Calculated properties

[DFT-PBE] rhombohedral Ag3CuI4 (space group R-3m) (remark: doubtful: the gap is so narrow that the bands may be inverted): me* = 0.27 m0
[DFT-PBEsol] CsRbPdBr5Cl (space group Imm2) (remark: doubtful): me* = 0.50 m0
[DFT-PBEsol] NaSbO3 (space group R-3), on the lattice of NaBiO3: me* = 0.36 m0
[DFT-PBE] tetragonal Tl2ClI (space group P4/mmm): me* = 0.41 m0
[PBE+D3(BJ)] trigonal Zn3SSeTe (space group P3m1), -1.5% (0001) biaxial strain: me* = 0.11 m0
[DFT-PBEsol] W3MoO12 (space group I4mm), -2% biaxial strain in the (001) plane (remark: doubtful): me* = 0.23 m0
[DFT-PBEsol] TiBr2 (titanium dibromide), 2D slab, -1.2% uniaxial strain along the shortest lattice vector: me* = 0.85 m0
[DFT (LDA)] rhombohedral InGaS2 (space group R3m): me* = 0.14 m0
[DFT-PBEsol] příbramite (CuSbSe2) (space group Pnma), +3% biaxial strain in the (001) plane: me* = 0.29 m0
[DFT-PBE] monoclinic Pb5S4Se (space group C2/m) (remark: doubtful): me* = 0.15 m0
[DFT-PBEsol] monoclinic MgZnSi2O6 (space group C2/c), strained +2.25% in shear between [100] and [010]: me* = 0.45 m0
[optB88-vdW] rhombohedral Zn2SnSiO6 (space group R3), ε_biax = +3% in the (0001) plane, all other strains zero: me* = 0.22 m0